compound, symmetry, system, theory, remark, net magnetic moment [μB per atom]
tetragonal Hf2Nb2CrN5, "I4/mmm, tetragonal", -2.4% biaxial strain in the (001) plane, r2SCAN, -, 0.27
orthorhombic FePtPdNi, "Pmmm, orthorhombic", -2.4% biaxial strain in the (001) plane, LDA (VWN), -, 1.14
FeRh4SnGe2, Pbam, -, PBE, -, 0.33
SrCo3Ir4O12, Im-3, -, r2SCAN, -, 0.25
MnSiSb2, P3m1, "+3% biaxial strain in the (0001) plane, other dimensions held", r2SCAN, -, 1.00
cubic Sr2MnFeO6, "Fm-3m, cubic", -, r2SCAN, -, 0.71
orthorhombic MnFe2Co, "Cmmm, orthorhombic", +3% biaxial strain in the (100) plane, SCAN, -, 2.08
tetragonal Li4Fe4As3Bi, "P4mm, tetragonal", "-2.4% uniaxial strain along [001], other dimensions held", PBEsol, -, 0.11
tetragonal VFe2Co, "P4/mmm, tetragonal", -, PBE, doubtful, 1.09
orthorhombic SrCr2Ga2, "F222, orthorhombic", -, PBE, -, 0.00
tetragonal NaMnAs, "P4/nmm, tetragonal", +1.2% biaxial strain in the (110) plane, LDA, -, 0.00
rhombohedral Mn2ZrTiO6, "R3, rhombohedral", +1.2% biaxial strain in the (0001) plane, PBEsol, not the ground state, 1.00
monoclinic LiCrSi2O6, "C2/c, monoclinic", spins ferromagnetic, r2SCAN, -, 0.30
tetragonal FePt2Ni, "P4/mmm, tetragonal", -, PBE, -, 1.18
monoclinic MnZnS2, "Cm, monoclinic", +0.75% biaxial strain in the (001) plane, PBEsol, -, 0.00
Sr2TiRuO6, I4/m, +2.4% biaxial strain in the (001) plane, PBE, -, 0.20